Crystal	Symmetry	System	Functional	Remark	Result
Rb₄PtPdF₁₂	R-3m	on the lattice of Cs4PtPdF12	GGA-PBE	-	nearest-neighbor distance averaged over all atoms 2.252 Å; mean bond length between the Rb site and its 12 nearest neighbours 3.281 Å
WMoO6	P4mm	-	GGA-PBEsol	doubtful: the gap is so narrow that the bands may be crossed or inverted	calculated minimum direct energy gap 0.034 eV